rhombohedral C2 Nb1 Si1 (space group R3m) / DFT (PBEsol) / volume 12.1 Å^3/atom
CoNiW2Sb4 (space group P-3m1) / HSE06 hybrid DFT / computed bandgap energy 0.00 eV
LiInSSe (space group I212121) / r²SCAN+D3(BJ) / volume 24.0 Å^3/atom
orthorhombic Ga1 Ru1 Zn1 (space group Cmcm) / HSE06 hybrid DFT / DOS within ~0.2 eV of E_F 0.294 states/eV per atom
cubic Mn1 Ta1 (space group Pm-3m) / PET-OMat-S (machine-learned potential) / volume 14.4 Å^3/atom
hexagonal Al1 In1 Zr4 (space group P-6m2) / r2SCAN meta-GGA / phonon-limited in-plane resistivity ρ_ab at room temperature 115.1 μΩ·cm / ρ_ph(300 K) along c 49.56 μΩ·cm / e-ph coupling constant 0.824 / electron mean free path (EMFP) at room temperature 1.996 nm
PbAg2Se2 (space group I4/mmm) / PET-OMat-S (machine-learned potential) / C44 4.60 GPa / isotropic Poisson ratio (VRH) 0.393 / longitudinal wave speed c_L in a polycrystal 2.912 km/s / S-wave velocity of the polycrystalline material 1.223 km/s / Debye temperature derived from elastic moduli 143.3 K
rhombohedral barium hexafluorostannate (space group R-3m), under uniaxial strain of +2% in the [11-20] direction / r²SCAN+SOC / strain energy per atom 1.319 meV/atom / tension-positive uniaxial stress 1.373 GPa
rhombohedral As3 Ga7 N2 P2 (space group R3m), +1.5% equibiaxial strain in (0001), other strain components zero / PET-OMat-S (machine-learned potential) / strain energy per atom 4.554 meV/atom / direction-averaged in-plane stress σ_ip (positive for tension) 2.450 GPa
CuZn2Ge (space group Pmm2) / r2SCAN meta-GGA / DOS within ~0.2 eV of E_F 0.274 states/eV per atom / mean carrier speed at the Fermi energy 9.673 10⁵ m/s / directionally averaged bare plasma frequency 7.777 eV / direction-averaged resistivity scaling figure of merit (ρ_0λ) 9.410 10⁻¹⁶ Ω m²
rhombohedral Hf1 O3 Zn1 (space group R3c) / DFT (PBEsol) / enthalpy of formation -2.65 eV atom⁻¹
hexagonal Ni1 Rh1 Y1 (space group P-6m2) / r2SCAN meta-GGA / frequency of the lowest Γ-point optical mode (negative values denote imaginary frequencies) 124.3 cm⁻¹
cubic Fe7 Mn1 (space group Fm-3m) / TPSS (remark: doubtful: it includes the strain energy of another functional's geometry) / enthalpy of formation 0.24 eV atom⁻¹
monoclinic Al5 Ru3 (space group P2/m) / r2SCAN meta-GGA / e-ph coupling constant 0.483 / electron mean free path (EMFP) at room temperature 4.775 nm
tetragonal As2 La1 Ni1 Pd1 (space group I-4m2), (110) plane strained biaxially by +1% / rMS-RPBEl / volume 18.5 Å^3/atom
BaCdOSe (space group P63mc) / DFT-LDA / C13 40.16 GPa / C33 64.27 GPa / C44 25.44 GPa / isotropic Poisson ratio (VRH) 0.325 / longitudinal wave speed c_L in a polycrystal 3.803 km/s / S-wave velocity of the polycrystalline material 1.936 km/s
EuAg2Zn2 (space group I4/mmm), on the lattice of CaAg2Zn2 / DFT (PBEsol) / magnetic moment 1.42 μ_B/atom
In2Al5As7 (space group I-4m2) / DFT (PBEsol) / enthalpy of formation -0.36 eV atom⁻¹
Ti2ZnAl (space group P4/mmm) / HSE06 hybrid DFT / bulk modulus 117 GPa
In4AlGaP2As4 (space group Cm), +1.5% biaxial strain in the (001) plane / HSE06 hybrid DFT / frequency of the lowest Γ-point optical mode (negative values denote imaginary frequencies) 49.65 cm⁻¹
monoclinic Pb3 S4 Sn1 (space group C2/m), (001) plane strained biaxially by +0.75% / r2SCAN meta-GGA / frequency of the lowest Γ-point optical mode (negative values denote imaginary frequencies) -61.26 cm⁻¹
tetragonal Cu1 Mo1 Ni1 Ti3 (space group I4/mmm), +2% equibiaxial strain in (110), other strain components zero / CHGNet 0.3.0 (machine-learned potential) / strain energy per atom 10.16 meV/atom / direction-averaged in-plane stress σ_ip (positive for tension) 5.045 GPa
orthorhombic As1 Ni5 (space group Cmmm) / DFT (PBEsol) / crystal density 9.438 g/cm3 / mean nearest-neighbour distance 2.465 Å / lattice parameter a 3.542 Å / b 10.39 Å / c 3.522 Å / average distance from the Ni site to its 12 nearest neighbors 2.481 Å
trigonal Cu1 Ni1 Sb2 (space group P-3m1), (11-20) plane strained biaxially by +1% / rev-vdW-DF2 / DOS within ~0.2 eV of E_F 0.414 states/eV per atom / mean carrier speed at the Fermi energy 6.893 10⁵ m/s / strain energy per atom 1.600 meV/atom / direction-averaged in-plane stress σ_ip (positive for tension) 1.278 GPa